Simulation summary

calcium beryllium germanide (CaBeGe) (F-43m) was studied in HSEsol, where its calculated smallest direct gap equals 1.974 eV. yttrium scandium indium nitride (YSc3In2N6) (P3m1) (+3% (10-10) biaxial strain) was studied in r2SCAN+D3(BJ)-ATM+SOC, where its calculated smallest direct gap equals 1.252 eV. Zn2SiO4 (I-42m) was studied in DFT-HSE06, where its calculated smallest direct gap equals 5.117 eV and its hole mass (harmonic mean over directions) equals 1.775 m_e. As measured, Zn2SiO4 (willemite, R-3) has a band gap of 5.4 eV. Within GFN1-xTB (tight binding), beryllium silver iodide (BeAg2I4) (I-42m) is found to have a calculated smallest direct gap of 3.463 eV. CaGe4O9 (C2) was studied in HISS, where its calculated smallest direct gap equals 6.498 eV. AgAl2S3I (Cm) (keeping the AgGa2S3I lattice) was studied in DFT-HSE06, where its calculated smallest direct gap equals 2.887 eV. barium strontium magnesium arsenide (BaSrMgAs2) (Cmc2_1) (at a pressure of 0.5 GPa) was studied in HISS+SOC, where its calculated smallest direct gap equals 1.917 eV. Within DFT-HSE06, titanium oxide (TiO2) (I4/mmm) is found to have a calculated smallest direct gap of 5.028 eV. As measured, TiO2 (anatase, I41/amd) has a smallest direct gap of 3.5 eV. ordered Ca2NCl0.5I0.5 (P-6m2) (at a pressure of 2 GPa) was studied in DFT-r2SCAN, where its calculated smallest direct gap equals 2.814 eV. Within DFT-HSE06, RhAsSe (P2_13) (at a pressure of 5 GPa) is found to have a calculated smallest direct gap of 2.045 eV. Within PBEsol+D3(BJ), ordered In0.75Ga0.25Se0.75S0.25 (Cm) is found to have a calculated smallest direct gap of 0.508 eV. Ga3PAs2 (P3m1) was studied in RS-DDH, where its calculated smallest direct gap equals 1.381 eV. ordered Cd0.625Hg0.375S (P3m1) (-1% (0001) biaxial strain) was studied in r2SCAN50, where its calculated smallest direct gap equals 3.673 eV. Within PBEsol0, MgZn3S3Se (Amm2) (-1% biaxial strain in the (001) plane) is found to have a calculated smallest direct gap of 3.685 eV. Within DFT-HSE06, Cs2LiAgThO4 (Cm) is found to have a calculated smallest direct gap of 4.131 eV. brownmillerite-type Sr2In2O5 (-1.2% (100) biaxial strain) was studied in DFT-HSE06, where its calculated smallest direct gap equals 2.274 eV. lanthanum bismuth gallium oxide (LaBiGa2O6) (Imm2) (keeping the LaBiAl2O6 lattice) was studied in DFT-HSE06, where its calculated smallest direct gap equals 4.419 eV. Within DFT-PBEsol, orthorhombic ZnGeN2 (Pna21) (+2% uniaxial strain along [100]) is found to have a calculated smallest direct gap of 1.761 eV. As measured, unstrained ZnGeN2 (Pna21) has a band gap of 3.3 eV (approximate value). Within DFT-r2SCAN, barium tin fluoride (BaSnF6) (R-3) is found to have a calculated smallest direct gap of 6.381 eV. SnPtS2Se2 (C2/m) was studied in GW (G0W0@HSE06), where its calculated smallest direct gap equals 2.075 eV. Within AK13, ordered In0.4Al0.6As0.4Sb0.6 (Imm2) is found to have a calculated smallest direct gap of 1.419 eV. vacancy-ordered double perovskite Rb2TeBr6 was studied in rSCAN, where its calculated smallest direct gap equals 2.402 eV. Within GW (G0W0@HSE06), lanthanum scandium tantalum oxide (LaScTa2O8) (C2) is found to have a calculated smallest direct gap of 6.061 eV. Pb3SeTe2 (Immm) (keeping the Ba3SeTe2 lattice) was studied in DFT-HSE06, where its calculated smallest direct gap equals 1.377 eV.